DFT results

r²SCAN+rVV10 shifted to the HSE06 gap run on C8H2O3Cl2 in C2/c finished: absorption threshold for vertical transitions at α = 1 μm⁻¹ = 3.51 eV, computed offset of the absorption onset above the band gap = 0.00 eV, absorption threshold for vertical transitions at α = 10 μm⁻¹ = 3.79 eV, linear absorption coefficient (direct transitions, 589 nm) = 0.00 per μm, ideal solar cell efficiency for a 0.5 μm thick absorber with direct absorption only = 1.2 %
r²SCAN+rVV10 shifted to the HSE06 gap run on C10H8N2O2 in Pc finished: absorption threshold for vertical transitions at α = 1 μm⁻¹ = 4.08 eV, computed offset of the absorption onset above the band gap = 0.01 eV, absorption threshold for vertical transitions at α = 10 μm⁻¹ = 4.15 eV, linear absorption coefficient (direct transitions, 589 nm) = 0.00 per μm, ideal solar cell efficiency for a 0.5 μm thick absorber with direct absorption only = 0.0 %
r²SCAN+U shifted to the HSE06 gap run on MgNiO8P2Sr in P-1 finished: absorption threshold for vertical transitions at α = 1 μm⁻¹ = 5.63 eV, computed offset of the absorption onset above the band gap = 0.23 eV, absorption threshold for vertical transitions at α = 10 μm⁻¹ = 6.54 eV, linear absorption coefficient (direct transitions, 589 nm) = 0.00 per μm, ideal solar cell efficiency for a 0.5 μm thick absorber with direct absorption only = 0.0 %
r²SCAN+rVV10 shifted to the HSE06 gap run on CeClHI in P6_3mc finished: absorption threshold for vertical transitions at α = 1 μm⁻¹ = 4.12 eV, computed offset of the absorption onset above the band gap = 0.01 eV, absorption threshold for vertical transitions at α = 10 μm⁻¹ = 6.31 eV, linear absorption coefficient (direct transitions, 589 nm) = 0.00 per μm, ideal solar cell efficiency for a 0.5 μm thick absorber with direct absorption only = 0.0 %
r²SCAN+rVV10 shifted to the HSE06 gap run on C14H10CuN6O4 in Cc finished: absorption threshold for vertical transitions at α = 1 μm⁻¹ = 3.91 eV, computed offset of the absorption onset above the band gap = 0.00 eV, absorption threshold for vertical transitions at α = 10 μm⁻¹ = 3.95 eV, linear absorption coefficient (direct transitions, 589 nm) = 0.00 per μm, ideal solar cell efficiency for a 0.5 μm thick absorber with direct absorption only = 0.1 %
r²SCAN+rVV10 shifted to the HSE06 gap run on C13H12ClCuN9S in Cmc2_1 finished: absorption threshold for vertical transitions at α = 1 μm⁻¹ = 3.36 eV, computed offset of the absorption onset above the band gap = 0.26 eV, absorption threshold for vertical transitions at α = 10 μm⁻¹ = 4.95 eV, linear absorption coefficient (direct transitions, 589 nm) = 0.00 per μm, ideal solar cell efficiency for a 0.5 μm thick absorber with direct absorption only = 1.2 %
r²SCAN+rVV10 shifted to the HSE06 gap run on C19H12ClF3O3 in P-1 finished: absorption threshold for vertical transitions at α = 1 μm⁻¹ = 2.92 eV, computed offset of the absorption onset above the band gap = 0.06 eV, absorption threshold for vertical transitions at α = 10 μm⁻¹ = 2.93 eV, linear absorption coefficient (direct transitions, 589 nm) = 0.00 per μm, ideal solar cell efficiency for a 0.5 μm thick absorber with direct absorption only = 5.5 %
r²SCAN+rVV10 shifted to the HSE06 gap run on NaTlBr2 (sodium thallium bromide) in R-3m finished: absorption threshold for vertical transitions at α = 1 μm⁻¹ = 3.97 eV, computed offset of the absorption onset above the band gap = 0.44 eV, absorption threshold for vertical transitions at α = 10 μm⁻¹ = 4.53 eV, linear absorption coefficient (direct transitions, 589 nm) = 0.00 per μm, ideal solar cell efficiency for a 0.5 μm thick absorber with direct absorption only = 0.1 %
r²SCAN shifted to the HSE06 gap run on thallium metaperiodate (TlIO4) in I4_1/a finished: absorption threshold for vertical transitions at α = 1 μm⁻¹ = 3.34 eV, computed offset of the absorption onset above the band gap = 0.16 eV, absorption threshold for vertical transitions at α = 10 μm⁻¹ = 3.47 eV, linear absorption coefficient (direct transitions, 589 nm) = 0.00 per μm, ideal solar cell efficiency for a 0.5 μm thick absorber with direct absorption only = 1.9 %
r²SCAN+rVV10 shifted to the HSE06 gap run on Se4Sr5Te in I4/m finished: absorption threshold for vertical transitions at α = 1 μm⁻¹ = 3.43 eV, computed offset of the absorption onset above the band gap = 0.54 eV, absorption threshold for vertical transitions at α = 10 μm⁻¹ = 3.69 eV, linear absorption coefficient (direct transitions, 589 nm) = 0.00 per μm, ideal solar cell efficiency for a 0.5 μm thick absorber with direct absorption only = 1.7 %
r²SCAN shifted to the HSE06 gap run on vaterite calcium carbonate (Ama2 model) finished: absorption threshold for vertical transitions at α = 1 μm⁻¹ = 7.14 eV, computed offset of the absorption onset above the band gap = 0.52 eV, absorption threshold for vertical transitions at α = 10 μm⁻¹ = 8.24 eV, linear absorption coefficient (direct transitions, 589 nm) = 0.00 per μm, ideal solar cell efficiency for a 0.5 μm thick absorber with direct absorption only = 0.0 %
r²SCAN shifted to the HSE06 gap + spin-orbit coupling run on BaLaBiO4 (barium lanthanum bismuth oxide) in Imma finished: absorption threshold for vertical transitions at α = 1 μm⁻¹ = 3.33 eV, computed offset of the absorption onset above the band gap = 0.64 eV, absorption threshold for vertical transitions at α = 10 μm⁻¹ = 3.58 eV, linear absorption coefficient (direct transitions, 589 nm) = 0.00 per μm, ideal solar cell efficiency for a 0.5 μm thick absorber with direct absorption only = 2.4 %